Simulation summary

- clean RuAl(110) surface, ordered monolayer of the carboxylic acid C7H5F9O2 (R-COOH → RCOO* + ½ H2, R = 1H,1H,2H,2H-perfluorohexyl), 2.66 molecules per nm², 1 per cell: rev-vdW-DF2 (remark: not checked against measurements; r2SCAN+rVV10's magnetism here may be an artefact) reaction energy per molecule (from the uncoated surface and the gas, negative if favourable) -1.59 eV, reaction energy per area (from the uncoated surface and the gas, negative if favourable) -4.2 eV/nm², work function of the uncoated surface 4.95 eV
- pristine Ru(0001), ordered monolayer of the phosphonic acid C6H2F5O3P (R-PO(OH)2 → RPO3H* + ½ H2, R = pentafluorophenyl), 3.17 molecules per nm², 2 per cell: rev-vdW-DF2 (remark: not checked against measurements) reaction energy per molecule (from the uncoated surface and the gas, negative if favourable) -2.50 eV, reaction energy per area (from the uncoated surface and the gas, negative if favourable) -7.9 eV/nm², work function of the uncoated surface 5.37 eV